Calculated properties

Within DFT-PBE, AgCd₂CCl in #74 (ordered, space group Cm) is found to have an energy relative to the P4mm order of -6.087 meV/atom.

Zr₂CN in #123 (P4/mmm-type order, 67% pairs of dissimilar atoms) was studied in DFT (LDA) (remark: doubtful: it includes the strain energy of another functional's geometry), where its energy relative to the P4mm order equals -13.74 meV/atom.

Within DFT-PBE, Pb₂SnHgTe₄ (lead tin mercury telluride) in #44 (remark: doubtful: it includes the strain energy of another functional's geometry) is found to have an energy relative to the P4mm order of 0.171 meV/atom.

Cr₃Mn₃Zn₂C₂ (chromium manganese zinc carbide) in #115 was studied in revPBE (remark: doubtful: it includes the strain energy of another functional's geometry), where its energy relative to the P4mm order equals -6.538 meV/atom.